Calculated properties

tiemannite (mercury(II) selenide), rhenium substituting for mercury, 1-in-16 replacement | HSE06 hybrid DFT (remark: doubtful: the moment doesn't fit the electron count, so bands are partly filled on this k-mesh) | theoretical energy gap between occupied and unoccupied states: 0.000 eV | total magnetic moment per cell: 0.750 μB | largest on-site spin moment: 0.225 μB
Cd₃Se₄TeZn₂ [Cm, #8], neutral cadmium monovacancy (site 3 of 3), 30-atom supercell | TASK | theoretical energy gap between occupied and unoccupied states: 0.000 eV
RbSe [P31m], Bi substituting for Se (site 2 of 2), 1 in 18 | ωB97X | theoretical energy gap between occupied and unoccupied states: 4.985 eV | total magnetic moment per cell: 1 μB | largest on-site spin moment: 0.375 μB
Ge₂O₈TiZr [Cm, #8], neutral hydrogen at an interstitial site, 36-atom supercell | LC-ωPBE | theoretical energy gap between occupied and unoccupied states: 7.377 eV | total magnetic moment per cell: 1 μB | largest on-site spin moment: 0.724 μB
gold copper indium telluride AuCuIn₂Te₄ [I4̄2m, #121], lead substituting for gold, 1-in-5 replacement | WC | theoretical energy gap between occupied and unoccupied states: 0.000 eV
copper(II) metasilicate [Pmma, #51], iron substituting for copper, 1-in-8 replacement | HSE06 hybrid DFT (remark: not the ground state) | theoretical energy gap between occupied and unoccupied states: 2.108 eV | total magnetic moment per cell: 11 μB | largest on-site spin moment: 3.520 μB
cesium calcium manganese chloride CsCaMnCl₆ [C2, #5] | PBE0-1/3 | theoretical energy gap between occupied and unoccupied states: 3.508 eV | largest on-site spin moment: 3.908 μB
ordered Ge₀.₁₈₇₅Si₀.₈₁₂₅ [Pmm2, #25], bismuth substituting for germanium (site 3 of 3), x_Bi = 16.7% | DFT-LDA | theoretical energy gap between occupied and unoccupied states: 0.000 eV
molybdenum platinum nitride MoPt₁₅N₃₂ [R3̄, #148] | DFT-LDA (remark: doubtful: the moment doesn't fit the electron count, so bands are partly filled on this k-mesh) | theoretical energy gap between occupied and unoccupied states: 0.000 eV
CoSTe, 2D slab | DFT-LDA | theoretical energy gap between occupied and unoccupied states: 0.000 eV
GaAl5P6 [P-4m2], neutral P vacancy (site 2 of 3), 48-atom cell | HSE06 hybrid DFT | theoretical energy gap between occupied and unoccupied states: 0.000 eV | largest on-site spin moment: 0.051 μB
zinc tungsten oxide [P2/c, #13], lutetium substituting for tungsten, 1-in-4 replacement | HSE06 hybrid DFT (remark: doubtful: the k-mesh, or the interpolation on it, may be too coarse) | theoretical energy gap between occupied and unoccupied states: 0.272 eV
wurtz-stannite Ag₂CdS₄Si, arsenic substituting for sulfur (site 1 of 3), 1-in-16 replacement | TPSSh | theoretical energy gap between occupied and unoccupied states: 0.710 eV | total magnetic moment per cell: 0.999 μB | largest on-site spin moment: 0.285 μB
intermetallic TaRuFeAl [F4̄3m, #216], neutral antisite aluminum on the iron sublattice, 32-atom supercell | HSE06 hybrid DFT | theoretical energy gap between occupied and unoccupied states: 0.000 eV
Cu2HgSnS4 [I-42m], Bi substituting for Cu, 1 in 8 | optB88-vdW | theoretical energy gap between occupied and unoccupied states: 0.000 eV
ordered Ge₀.₁₂₅Si₀.₈₇₅ [P2/c, #13], neutral germanium self-interstitial, 32-atom supercell | TPSS | theoretical energy gap between occupied and unoccupied states: 0.000 eV
SbSI [C2/m], neutral Sb interstitial, 36-atom cell | rVV10 | theoretical energy gap between occupied and unoccupied states: 0.000 eV
K₂S₄SbY [P2/m, #10], neutral antisite antimony on the sulfur sublattice (next to 2 Sb and 1 Y), 32-atom supercell | ωB97X (remark: doubtful) | theoretical energy gap between occupied and unoccupied states: 4.464 eV
In8PAs6Sb [Fmm2], Ge substituting for In (next to 2 As, 1 P and 1 Sb), 1 in 16 | GGA-PBEsol | theoretical energy gap between occupied and unoccupied states: 0.000 eV
zinc bismuth manganese oxide ZnBi₂MnO₆ [R3, #146], neutral oxygen monovacancy (3-fold site), 30-atom supercell | r2SCAN meta-GGA | theoretical energy gap between occupied and unoccupied states: 0.181 eV
HfS₂Se₈Sn₄ [P3m1, #156], titanium substituting for tin (site 2 of 4), 1-in-12 replacement | r2SCAN meta-GGA | theoretical energy gap between occupied and unoccupied states: 0.102 eV
CdSe₃Te₄Zn₆ [R3m, #160], neutral antisite tellurium on the selenium sublattice (site 1 of 3), 42-atom supercell | GGA-PBEsol (remark: doubtful: it relaxed to a cell whose proportions differ from the given one's by over 8%) | theoretical energy gap between occupied and unoccupied states: 0.189 eV
As₄Ni₃PdTiZr₂ [P1, #1] | GGA-PBEsol | theoretical energy gap between occupied and unoccupied states: 0.000 eV
AsGa₂In₄P₅ [Pm, #6], neutral indium monovacancy (site 2 of 4), 24-atom supercell | HLE16 | theoretical energy gap between occupied and unoccupied states: 0.000 eV
barium vanadium oxide Ba₃VO₅ [I4/mcm, #140], neutral barium self-interstitial, 36-atom supercell | optPBE-vdW | theoretical energy gap between occupied and unoccupied states: 0.000 eV
indium gallium antimonide InGa₆Sb₇ [P1, #1], neutral antimony monovacancy (site 2 of 7), 28-atom supercell | r2SCAN meta-GGA | theoretical energy gap between occupied and unoccupied states: 0.000 eV
Ba3SeF3 [R-3] | CAM-B3LYP | theoretical energy gap between occupied and unoccupied states: 3.397 eV
AsB₄P₂Sb [Pmm2, #25], neutral boron monovacancy (next to 2 As and 2 P), 32-atom supercell | HSE06 hybrid DFT | theoretical energy gap between occupied and unoccupied states: 0.000 eV
AsGa₆N₂P₃ [P3m1, #156], neutral nitrogen monovacancy (site 1 of 2), 36-atom supercell | HSEsol | theoretical energy gap between occupied and unoccupied states: 0.000 eV | largest on-site spin moment: 0.071 μB
In8Te4Se3S [P3m1] | MN12-SX | theoretical energy gap between occupied and unoccupied states: 0.195 eV
BCu₂InS₄ [I4̄, #82], antimony substituting for sulfur, 1-in-20 replacement | PBE0 | theoretical energy gap between occupied and unoccupied states: 1.447 eV | total magnetic moment per cell: 1 μB | largest on-site spin moment: 0.160 μB
niobium aluminum carbide Nb₃Al₂C [P4₁32, #213], oxygen substituting for carbon, 1-in-4 replacement | optB88-vdW | theoretical energy gap between occupied and unoccupied states: 0.000 eV